DFT results

With HSE06 ΔSCF on r2SCAN+rVV10 geometries, we obtain for a C atom (in a molecule with no bond to the surface; bonded to 2 H and 2 C; one of 2 alike) of intact adsorbed BuOH on OH-terminated amorphous SiO2 (4.1 OH nm⁻²) (surface coverage 0.69 nm⁻²) (remark: its lab check passed, but had no case like this; one small patch, and a learned potential made the glass; the surface is metastable, as it has a lower form) a core-level C 1s binding energy (from the vacuum level of the adsorbate-free surface, calibrated to one measured line) of 289.72 eV.